{"formula": "bare (111)-oriented aluminum surface", "case": "ordered monolayer of the amine C8H19N (R-NH2 → RNH2*, R = octyl), 4.15 × 10¹⁴ molecules/cm², 2 per cell", "xc": "r²SCAN+rVV10 on rev-vdW-DF2 geometries", "remark": "this kind of calculation missed its lab check; such changes were mostly too negative; a thicker slab binds a little more weakly; its size may be too small, as electrons may leak into the layer", "WF shift vs. uncoated substrate [eV]": -2.64}